Simulation summary

Crystal & Space group & Theory & Result \\
\hline
Pd4 Sb3 Sn1 Sr2 & #115 & r2SCAN meta-GGA & ε″ (interband, 0.5 eV) 65; ε″ (interband, 0.75 eV) 34; ε″ (interband, 1 eV) 22; ε″ (interband, 1.25 eV) 19; ε″ (interband, 1.5 eV) 14; ε″ (interband, 2 eV) 7.7 \\
Cu5 Sc2 Zn12 & #166 & r2SCAN meta-GGA & electronic density of states at the Fermi level N(E$_{F}$) 0.38 per eV per atom \\